Calculated properties

## Ag4MgSn2Sr (#166)
SevenNet-l3i5 (machine-learned potential) results
elastic stiffness coefficient c11: 89.16 GPa
elastic stiffness coefficient c12: 58.20 GPa
elastic stiffness coefficient c13: 45.27 GPa
elastic stiffness coefficient c33: 57.77 GPa
elastic stiffness coefficient c44: 3.17 GPa

## Cd2PbS3 (#156)
MACE-MPA-0 (machine-learned potential) results
elastic stiffness coefficient c11: 40.04 GPa
elastic stiffness coefficient c12: 48.35 GPa
elastic stiffness coefficient c13: 30.00 GPa
elastic stiffness coefficient c33: 69.89 GPa
elastic stiffness coefficient c44: -22.68 GPa

## Tl2CrF6 (P-3m1)
CHGNet 0.3.0 (machine-learned potential) results
elastic stiffness coefficient c11: 23.19 GPa
elastic stiffness coefficient c12: 28.29 GPa
elastic stiffness coefficient c13: 9.51 GPa
elastic stiffness coefficient c33: 34.92 GPa
elastic stiffness coefficient c44: -0.34 GPa

## Ti2CoPtSi2 (R3m)
SevenNet-0 (machine-learned potential) results
remark: doubtful: it relaxed to a cell whose proportions differ from the given one's by over 8%
elastic stiffness coefficient c11: 225.5 GPa
elastic stiffness coefficient c12: 128.7 GPa
elastic stiffness coefficient c13: 135.7 GPa
elastic stiffness coefficient c33: 154.9 GPa
elastic stiffness coefficient c44: -48.58 GPa

## As4BeGe2Sn (#121)
PET-MAD-S 1.6 (machine-learned potential) results
elastic stiffness coefficient c11: 79.67 GPa
elastic stiffness coefficient c12: 48.51 GPa
elastic stiffness coefficient c13: 40.79 GPa
elastic stiffness coefficient c33: 42.44 GPa
elastic stiffness coefficient c44: 13.12 GPa

## Ti5W (#191)
MACE-MPA-0 (machine-learned potential) results
elastic stiffness coefficient c11: 201.6 GPa
elastic stiffness coefficient c12: 121.4 GPa
elastic stiffness coefficient c13: 93.64 GPa
elastic stiffness coefficient c33: 205.7 GPa
elastic stiffness coefficient c44: -47.58 GPa

## Al5AsGa3N7 (#156)
PET-MAD-S 1.6 (machine-learned potential) results
elastic stiffness coefficient c11: 289.7 GPa
elastic stiffness coefficient c12: 99.79 GPa
elastic stiffness coefficient c13: 40.52 GPa
elastic stiffness coefficient c33: 131.5 GPa
elastic stiffness coefficient c44: -104.9 GPa

## N2OTaY (#99)
BEEF-vdW results
elastic stiffness coefficient c11: 213.1 GPa
elastic stiffness coefficient c12: 97.02 GPa
elastic stiffness coefficient c13: 66.96 GPa
elastic stiffness coefficient c33: 59.67 GPa
elastic stiffness coefficient c44: -39.93 GPa

## HgPb3Te4 (#215)
SevenNet-l3i5 (machine-learned potential) results
elastic stiffness coefficient c11: 28.27 GPa
elastic stiffness coefficient c12: 24.11 GPa
elastic stiffness coefficient c44: -8.86 GPa

## CoPd2Si4Ti2 (#164)
MACE-MPA-0 (machine-learned potential) results
elastic stiffness coefficient c11: 208.2 GPa
elastic stiffness coefficient c12: 127.1 GPa
elastic stiffness coefficient c13: 134.4 GPa
elastic stiffness coefficient c33: 222.3 GPa
elastic stiffness coefficient c44: 0.02 GPa

## LiAg2TlSe2 (P-3m1)
PET-OMat-S (machine-learned potential) results
remark: doubtful: the cell is unstable against strain in DFT
elastic stiffness coefficient c11: 48.99 GPa
elastic stiffness coefficient c12: 51.17 GPa
elastic stiffness coefficient c13: 20.42 GPa
elastic stiffness coefficient c33: 40.47 GPa
elastic stiffness coefficient c44: 0.93 GPa

## Mn4FePtNi4 (P4/m)
GGA-PBEsol results
elastic stiffness coefficient c11: 270.4 GPa
elastic stiffness coefficient c12: 110.2 GPa
elastic stiffness coefficient c13: 143.5 GPa
elastic stiffness coefficient c33: 235.0 GPa
elastic stiffness coefficient c44: 101.2 GPa
VRH Poisson's ratio: 0.342

## NaS4U (#166)
SevenNet-l3i5 (machine-learned potential) results
elastic stiffness coefficient c11: 79.25 GPa
elastic stiffness coefficient c12: 80.59 GPa
elastic stiffness coefficient c13: 17.54 GPa
elastic stiffness coefficient c33: 27.97 GPa
elastic stiffness coefficient c44: 8.40 GPa

## CaGe2MgP4 (#82)
PET-MAD-S 1.6+D3(BJ) (machine-learned potential) results
elastic stiffness coefficient c11: 130.5 GPa
elastic stiffness coefficient c12: 50.63 GPa
elastic stiffness coefficient c13: 48.25 GPa
elastic stiffness coefficient c33: 41.45 GPa
elastic stiffness coefficient c44: 33.70 GPa

## lutetium bromide (#176)
GGA-PBEsol results
elastic stiffness coefficient c11: 4.17 GPa
elastic stiffness coefficient c12: 5.78 GPa
elastic stiffness coefficient c13: 10.58 GPa
elastic stiffness coefficient c33: 88.61 GPa
elastic stiffness coefficient c44: 11.21 GPa

## ScRhH6 (R-3m), on the lattice of YRhH6
PET-OMat-S (machine-learned potential) results
elastic stiffness coefficient c11: 98.65 GPa
elastic stiffness coefficient c12: 26.59 GPa
elastic stiffness coefficient c13: 25.38 GPa
elastic stiffness coefficient c33: 113.5 GPa
elastic stiffness coefficient c44: -42.69 GPa

## Al2B2P3Sb (P3m1)
PET-OMAD-S (machine-learned potential) results
remark: doubtful: the cell is unstable against strain in DFT
elastic stiffness coefficient c11: 136.4 GPa
elastic stiffness coefficient c12: 47.97 GPa
elastic stiffness coefficient c13: 27.49 GPa
elastic stiffness coefficient c33: 128.6 GPa
elastic stiffness coefficient c44: -162.9 GPa

## Ge3Pb3Si2 (#160)
PET-OMat-S (machine-learned potential) results
elastic stiffness coefficient c11: 64.33 GPa
elastic stiffness coefficient c12: 24.78 GPa
elastic stiffness coefficient c13: 34.49 GPa
elastic stiffness coefficient c33: 80.49 GPa
elastic stiffness coefficient c44: -3.02 GPa

## CaOsF6 (R-3m)
SevenNet-0 (machine-learned potential) results
remark: doubtful: the cell is unstable against strain in DFT
elastic stiffness coefficient c11: -604.0 GPa
elastic stiffness coefficient c12: 753.2 GPa
elastic stiffness coefficient c13: 34.71 GPa
elastic stiffness coefficient c33: 66.21 GPa
elastic stiffness coefficient c44: -295.8 GPa

## Al5Cu3Pt2 (#123)
EAM (force field) results
remark: doubtful: it relaxed to a cell whose proportions differ from the given one's by over 8%
elastic stiffness coefficient c11: 61.94 GPa
elastic stiffness coefficient c12: 103.8 GPa
elastic stiffness coefficient c13: 90.93 GPa
elastic stiffness coefficient c33: 190.1 GPa
elastic stiffness coefficient c44: 44.55 GPa

## CuRuSi2 (#123)
PET-OMat-S (machine-learned potential) results
elastic stiffness coefficient c11: 250.1 GPa
elastic stiffness coefficient c12: 122.9 GPa
elastic stiffness coefficient c13: 113.7 GPa
elastic stiffness coefficient c33: 123.5 GPa
elastic stiffness coefficient c44: -115.0 GPa

## Au4In3Sb2Sn3 (#160)
PET-OMAD-S (machine-learned potential) results
elastic stiffness coefficient c11: 72.94 GPa
elastic stiffness coefficient c12: 64.13 GPa
elastic stiffness coefficient c13: 63.67 GPa
elastic stiffness coefficient c33: 74.31 GPa
elastic stiffness coefficient c44: 5.22 GPa

## AuCaCd3 (#107)
MACE-MPA-0 (machine-learned potential) results
elastic stiffness coefficient c11: 38.24 GPa
elastic stiffness coefficient c12: 42.77 GPa
elastic stiffness coefficient c13: 31.00 GPa
elastic stiffness coefficient c33: 68.36 GPa
elastic stiffness coefficient c44: 17.94 GPa

## BrF2I3Rb2 (#107)
PET-MAD-S 1.6 (machine-learned potential) results
elastic stiffness coefficient c11: 19.57 GPa
elastic stiffness coefficient c12: 12.80 GPa
elastic stiffness coefficient c13: 6.94 GPa
elastic stiffness coefficient c33: 74.26 GPa
elastic stiffness coefficient c44: -1.62 GPa

## Ca2CdSeO6 (Fm-3m)
r²SCAN results
remark: doubtful: the cell is unstable against strain in DFT
elastic stiffness coefficient c11: 278.1 GPa
elastic stiffness coefficient c12: 81.55 GPa
elastic stiffness coefficient c44: -52.17 GPa

## LiRhSi2 (#129)
GGA-PBEsol results
remark: doubtful: the cell is unstable against strain in DFT
elastic stiffness coefficient c11: 98.73 GPa
elastic stiffness coefficient c12: 124.7 GPa
elastic stiffness coefficient c13: 67.45 GPa
elastic stiffness coefficient c33: 257.4 GPa
elastic stiffness coefficient c44: 34.54 GPa

## CoGaHfPd (#216)
MACE-MPA-0 (machine-learned potential) results
elastic stiffness coefficient c11: 169.2 GPa
elastic stiffness coefficient c12: 169.0 GPa
elastic stiffness coefficient c44: 47.20 GPa

## Mo (P6/mmm)
DFT-LDA results
remark: doubtful: the cell is unstable against strain in DFT
elastic stiffness coefficient c11: 335.1 GPa
elastic stiffness coefficient c12: 265.8 GPa
elastic stiffness coefficient c13: 155.7 GPa
elastic stiffness coefficient c33: 586.4 GPa
elastic stiffness coefficient c44: -50.53 GPa

## Cs2NpCl6 (Fm-3m)
GGA-PBEsol results
remark: doubtful: the differences between the cells may be largely numerical noise or rounding
elastic stiffness coefficient c11: 14.38 GPa
elastic stiffness coefficient c12: 8.07 GPa

## titanium digermanide (#139), at the lattice parameters of MoGe2
PET-OMAD-S (machine-learned potential) results
elastic stiffness coefficient c11: 146.4 GPa
elastic stiffness coefficient c12: 172.7 GPa
elastic stiffness coefficient c13: 112.0 GPa
elastic stiffness coefficient c33: 256.3 GPa
elastic stiffness coefficient c44: 123.3 GPa

## BaLaPt (P4/nmm), on the lattice of BaCaPt
r²SCAN results
elastic stiffness coefficient c11: 53.41 GPa
elastic stiffness coefficient c12: 36.70 GPa
elastic stiffness coefficient c13: 39.45 GPa
elastic stiffness coefficient c33: 58.85 GPa
elastic stiffness coefficient c44: -62.56 GPa

## lanthanum (#229)
vdW-DF2 results
remark: doubtful: the cell is unstable against strain in DFT
elastic stiffness coefficient c11: 7.59 GPa
elastic stiffness coefficient c12: 41.58 GPa
elastic stiffness coefficient c44: 13.68 GPa
measured: C44 10 GPa (bcc, bcc phase, stabilised by temperature)